Computed values

Compound & Space group & System & experiment & Functional & Remark & E$_{f}$ [eV per atom] \\
\hline
tetragonal VLaNaO$_{4}$ & I4mm, #107 & - & - & DFT (r2SCAN) & doubtful: it includes the strain energy of another functional's geometry & -2.9 \\
tetragonal SnPb$_{3}$S$_{4}$ & P4/mmm, #123 & - & - & DFT (LDA) & - & -0.6 \\
Fe2Si & P63/mmc & - & Fe2Si (phase not stated): formation enthalpy -77.9 kJ/mol & MACE-MPA-0 (machine-learned potential) & - & -0.3 \\
tetragonal Al$_{5}$CuMo$_{2}$ & P4/mmm, #123 & - & - & DFT (PBE) & - & -0.3 \\
monoclinic MoPtTe$_{4}$ & P2/m, #10 & - & - & rev-vdW-DF2 & - & -0.1 \\
Li4Fe3O6 & P1 & - & - & PBE+U & - & -1.9 \\
rhombohedral ZrSi$_{6}$C$_{5}$Ge$_{2}$ & R3m, #160 & - & - & DFT (PBEsol) & - & 0.1 \\
LaAlO3 & I4/mcm & - & LaAlO3 (perovskite, R-3c): formation enthalpy -1801.6 kJ/mol (298 K) & DFT (LDA) & doubtful: it includes the strain energy of another functional's geometry & -3.7 \\
monoclinic AlGa$_{2}$BN$_{4}$ & Cm, #8 & - & - & DFT (PBEsol) & - & -0.8 \\
rhombohedral AgW & R$\bar{3}$m, #166 & - & - & PET-OMat-S (machine-learned potential) & - & 0.6 \\
NiRuCl6 & C2 & - & - & DFT (r2SCAN) & doubtful: it includes the strain energy of another functional's geometry & -0.8 \\
monoclinic InY$_{5}$N$_{6}$ & C2/m, #12 & - & - & DFT (LDA) & - & -1.8 \\
tetragonal HgPdPb$_{2}$O$_{4}$ & P4/mmm, #123 & - & - & DFT (PBE) & doubtful: it includes the strain energy of another functional's geometry & -0.6 \\
WCr3O8 & Pm & - & - & revPBE & doubtful: it includes the strain energy of another functional's geometry & -1.9 \\
tetragonal FeRuSr$_{3}$O$_{7}$ & I4mm, #107 & - & - & PBE+U & - & -2.5 \\
rhombohedral Ga$_{5}$P$_{3}$As$_{2}$ & R3m, #160 & - & - & vdW-DF2 & - & -0.4 \\
lithium aluminum tetrabromide & - & 2D sheet & - & DFT (PBE) & - & -1.3 \\
cubic SnGeTe$_{2}$ & Fd$\bar{3}$m, #227 & - & - & PET-OMAD-S (machine-learned potential) & - & -0.2 \\
hexagonal Al$_{3}$Cu$_{3}$Ru$_{2}$ & P$\bar{6}$m2, #187 & - & - & DFT (PBE) & - & -0.1 \\
HfMoS4 & P-6m2 & - & - & PBE+D3(BJ) & - & -1.2 \\
orthorhombic In$_{3}$P$_{2}$As & C222, #21 & - & - & PBE+D3(BJ) & doubtful: it includes the strain energy of another functional's geometry & -0.2 \\
L12 LaTl3 & Pm-3m & - & formation enthalpy -181 kJ/mol (AuCu3 type, 298 K, calorimetry) & PET-OMat-S (machine-learned potential) & - & -0.4 \\
orthorhombic PdPt$_{3}$Ni$_{2}$Si$_{3}$ & Amm2, #38 & - & - & MACE-MPA-0 (machine-learned potential) & - & -0.6 \\
hexagonal Sn$_{2}$SSe$_{3}$ & P$\bar{6}$m2, #187 & - & - & LAK & doubtful: it includes the strain energy of another functional's geometry & 0.0 \\